* LaIr2AsSi (I4mm): PET-OMat-S (machine-learned potential) B_0 132 GPa
* VRuCo2 (P4/mmm): DFT (PBEsol) elastic stiffness constant C13 209.3 GPa, elastic stiffness constant C33 434.1 GPa, elastic stiffness constant C44 209.3 GPa, Poisson's ratio ν_H in the Hill approximation 0.274, isotropic aggregate V_P 7.047 km/s, v_t (polycrystal) 3.931 km/s
* Cu3In2Sn (Amm2): DFT (LDA) (remark: doubtful: it includes the strain energy of another functional's geometry) E_f 0.15 eV per atom
* ordered Sn0.25Ge0.75S (Pmmm), P = 0.5 GPa: DFT (LDA) volume 19.6 Å3/atom
* VReFe4 (F-43m): DFT (PBEsol) B_0 283 GPa
* intermetallic Nb5Mo3 (P4/mmm), ε_[001] = -1.6%, uniaxial: PET-MAD-S 1.6 (machine-learned potential) volume 17.1 Å3/atom
* Zr2TiTaS8 (P-3m1): MS0 electronic DOS in a window of about ±0.4 eV centered on the Fermi energy 0.277 states/eV per atom
* intermetallic YMn2Co2 (I4/mmm), under biaxial strain of +0.5% in the (110) plane: DFT (r2SCAN) (remark: doubtful) magnetization M 0.00 μB/atom
* Rb2CuAuCl2Br4 (I4/mmm), P = 1 GPa: hybrid DFT (HSE06) volume 29.8 Å3/atom
* titanium tin platinum telluride (TiSnPtTe6) (Cm): DFT (r2SCAN) (remark: doubtful: it includes the strain energy of another functional's geometry) E_f -0.42 eV per atom
* yttrium monocarbide (Cmcm): DFT (r2SCAN) volume 16.2 Å3/atom
* lead zinc sulfide (Pb3ZnS4) (P4/mmm), cell parameters taken from Pb3CdS4: DFT (r2SCAN) average nearest-neighbor distance 2.642 Å, average Zn-site bond length (6 nearest neighbors) 2.764 Å
* manganese platinum telluride (MnPtTe) (R3m), ε_[1-100] = -1%, uniaxial: DFT (PBEsol) electronic DOS in a window of about ±0.4 eV centered on the Fermi energy 0.319 states/eV per atom, maximum local spin moment 4.038 μ_B, strain-induced change in total energy 0.235 meV per atom, axial stress under uniaxial loading (tensile positive) -0.456 GPa
* intermetallic Ti8Co7Ir (I4/mmm), P = 12 GPa: hybrid DFT (HSE06) calculated band gap 0.00 eV
* intermetallic CrPt6Tl (P4/mmm): DFT (PBEsol) electronic DOS in a window of about ±0.2 eV centered on the Fermi energy 1.121 states/eV per atom, spin polarization near the Fermi level 47.30 %, maximum local spin moment 2.415 μ_B, orbital magnetic moment of the most magnetic element 0.141 μ_B
* iron cobalt platinum nitride (FeCo2PtN) (P4/mmm), P = 12 GPa: DFT (PBEsol) electronic DOS in a window of about ±0.2 eV centered on the Fermi energy 0.860 states/eV per atom, spin polarization near the Fermi level -49.96 %, maximum local spin moment 2.493 μ_B, magneto-crystalline anisotropy energy per atom (positive values indicate an easy axis) -0.024 meV per atom, K_u -0.368 MJ/m³, orbital magnetic moment of the most magnetic element 0.033 μ_B
* intermetallic Co3Pt4Cu5 (P3m1), ε_[11-20] = +0.75%, uniaxial: DFT (PBEsol) unit-cell parameter a 2.636 Å, c-axis length 25.24 Å, density ρ 13.87 g/cc, average nearest-neighbor distance 2.518 Å, shortest Co nearest-neighbour distance 2.381 Å, maximum distance from Co to its first-shell neighbors 2.656 Å
* Gd2Zn2Cu (C2/m): DFT (r2SCAN) (remark: doubtful: it relaxed to a cell whose proportions differ from the given one's by over 8%) magnetization M 3.25 μB/atom
* Cd3ZnSe3Te (Pmm2): Stillinger-Weber (force field) volume 27.8 Å3/atom
* titanium gold mercury carbide (Ti4AuHgC2) (P-6m2): DFT (PBEsol) E_f -0.69 eV per atom
* Ge2Si7C (Imm2), +3% shear strain between [010] and [100]: hybrid DFT (HSE06) calculated band gap 0.44 eV
* intermetallic TiTcPdAl (F-43m): WC volume 14.3 Å3/atom
* intermetallic RbCu4Bi3 (P4/mmm): SevenNet-l3i5 (machine-learned potential) Voigt–Reuss–Hill shear modulus 10.24 GPa, Young's modulus (Voigt–Reuss–Hill average) 27.58 GPa, elastic stiffness constant C11 36.12 GPa, elastic stiffness constant C12 28.45 GPa, elastic stiffness constant C13 23.85 GPa, elastic stiffness constant C33 46.13 GPa
* lead tin sulfide (Pb3SnS4) (C2/m), ordered C2/m structure with 46% unlike-atom pairs: hybrid DFT (HSE06) density ρ 6.913 g/cc, average nearest-neighbor distance 2.940 Å, unit-cell parameter a 14.53 Å, b 8.389 Å, c-axis length 7.262 Å, ∠(a, c) of the conventional cell 109.5 °